DFT (PBEsol) gives orthorhombic Al2InP2Sb (Imm2, No. 44) (remark: without LO-TO splitting) a highest-frequency Γ mode without LO–TO splitting of 400 cm^-1.
DFT (PBEsol) predicts that a (0001)-oriented slab of Ag2Pt3 (about 12 Å thick, with Ni for the outermost Pt) has an electronic DOS in a window of about ±0.2 eV centered on the Fermi energy of 1.602 states/eV per atom, a degree of spin polarisation around EF of -76.39 % and a largest on-site spin moment of 0.613 μB.
HSE06 hybrid DFT gives a (100)-oriented slab of Ru2ZrSi2 (about 8 Å thick (on the ordered crystal's own axes), with Ni for the outermost Ru) (remark: doubtful) a WF of 4.60 eV.
DFT (PBEsol) gives rhombohedral InCsF3 (R-3, No. 148) (remark: doubtful) a CBM effective mass of 0.66 m_e.
PBEsol+DMFT gives a lithium dopant on an iron site in L12 PtFe3 (1 in 24) (remark: doubtful: the cells may differ in a second way, such as a distortion that only some of them made, so their differences needn't come from the stated change) a maximum long-time d-shell magnetic moment in the paramagnetic phase of 2.515 μB and a maximum instantaneous local moment of a d shell of 2.770 μB.
DFT (PBEsol) gives a neutral N-on-Ga antisite (site 1 of 3) in Ga3Al3NAs5 (Pm) (24-atom cell, from the pure elements) an E_f of 3.53 eV.
HSE06 hybrid DFT gives a (100) slab of orthorhombic Hg4CdTe5 (Imm2, No. 44) (6.9 Å film) (remark: doubtful: the cells may differ in a second way, such as a distortion that only some of them made, so their differences needn't come from the stated change) a theoretical lowest direct bandgap of 1.528 eV. When bulk Hg0.8Cd0.2Te (alloy, F-43m) is measured, the band gap is 0.16 eV (298 K, optical absorption).
PET-OMAD-S+D3(BJ) (machine-learned potential) predicts that a neutral vacant sulfur site (site 1 of 2) in trigonal Hf3S4Se2 (P31m, No. 157) (27-atom cell, from the pure elements) has an E_f of 3.77 eV.
r2SCAN meta-GGA predicts that a (110) slab of monoclinic ZrO2 (zirconium oxide) (C2/m, No. 12) (9.0 Å film) has an ionization potential (IP) of 7.34 eV.
DFT-LDA predicts that lithium at a substitutional site (site 2 of 2) in trigonal S (sulphur) (P32, No. 145) (1 in 27) has a net μ_spin per cell of 0.962 μB and a largest on-site spin moment of 0.158 μB.
SG4 gives N substituting for C (site 3 of 3) in Zr8C4O3 (C2/m) (1 in 8) an electronic DOS in a window of about ±0.4 eV centered on the Fermi energy of 0.367 states/eV per atom.
HISS predicts that a (110) slab of rock salt scandium monoselenide (15.3 Å film) has an electronic DOS in a window of about ±0.2 eV centered on the Fermi energy of 0.490 states/eV per atom.
r2SCAN meta-GGA gives monoclinic Al7GaP4As4 (Cm, No. 8) a lattice constant a of 17.17 Å, a lattice parameter b of 3.944 Å, a length of lattice vector c of 13.08 Å and a β angle of the conventional unit cell of 128.5 deg.
OFR2 gives a sulfur dopant on a nitrogen site in orthorhombic Al4NPAs2 (Pmm2, No. 25) (1 in 4) (remark: doubtful: it includes the strain energy of another functional's geometry) a substitution energy E_sub of -0.36 eV.
vdW-DF-cx predicts that L10 titanium aluminide has an electronic DOS in a window of about ±0.4 eV centered on the Fermi energy of 0.892 states/eV per atom.
AM05 predicts that SrNiSi2 (P21/m) has an electronic DOS in a window of about ±0.4 eV centered on the Fermi energy of 0.448 states/eV per atom.
DFT (PBEsol) gives a (10-10) slab of trigonal MnAgSe2 (P-3m1, No. 164) (13.0 Å film) a WF of 5.15 eV.
HSE06+D3 gives an atomically thin sheet of triclinic As2OS2 (P1, No. 1) (1 layer) an ionization potential (IP) of 6.19 eV.
r²SCAN+D3(BJ)-ATM gives a (10-10) slab of hexagonal AlLa6Te2 (P-62m, No. 189) (22.4 Å film) a WF of 2.96 eV.
DFT (PBEsol) gives the (10-10) surface of Y3RhPd2Sn3 (P-62m) (13.0 Å film) a WF of 3.32 eV.
r2SCAN meta-GGA predicts that orthorhombic W3S7O2 (Cmmm, No. 65) has a V/N of 24.7 A^3/atom.
PET-OMAD-S (machine-learned potential) gives monoclinic RuMoGe4 (P21/m, No. 11) a compression modulus of 158 GPa.
r2SCAN meta-GGA predicts that a (110) slab of tetragonal Co4FeMn5 (P4/mmm, No. 123) (7.9 Å film) has an electronic DOS in a window of about ±0.2 eV centered on the Fermi energy of 0.646 states/eV per atom, a degree of spin polarisation around EF of 21.69 % and a largest on-site spin moment of 3.737 μB.
r²SCAN+SOC gives tetragonal RhIrBaB2 (I-4m2, No. 119) a V/N of 17.6 A^3/atom.
HSEsol predicts that triclinic Ta2Sc4BC3 (P1, No. 1) has an electronic DOS in a window of about ±0.4 eV centered on the Fermi energy of 0.304 states/eV per atom and an enthalpy of mixing ΔH_mix from the C2/c end members Sc2TaC2 and Sc2TaB2 of -4.700 meV per atom.
optB88-vdW gives the neutral antimony self-interstitial in tetragonal AuBa2Sb (P4/mmm, No. 123) (32-atom cell, from the pure elements) (remark: doubtful: it includes the strain energy of another functional's geometry) an E_f of 1.58 eV.
TASK predicts that rhombohedral TbCsS2 (R-3m, No. 166) has a net spin moment of 1.50 Bohr magnetons per atom.
rev-vdW-DF2 gives In substituting for Ti in ZrTiTe4 (P2/m) (1 in 4) a substitution energy E_sub of 2.18 eV.
HSE06 hybrid DFT predicts that a boron dopant on a nitrogen site (site 1 of 3) in trigonal WNb3CN3 (P3m1, No. 156) (1 in 12) has a substitution energy E_sub of 3.46 eV.
DFT-LDA gives a (100) slab of triclinic PdSeI2 (P-1, No. 2) (12.3 Å film) an ionization potential (IP) of 5.61 eV.
N12 gives a (10-11) slab of rhombohedral Cr6Ta7 (R-3m, No. 166) (8.4 Å film) an electronic DOS in a window of about ±0.2 eV centered on the Fermi energy of 1.181 states/eV per atom.
r²SCAN+D3(BJ) gives InTaO4 (C2/m) an E_f of -2.58 eV per atom.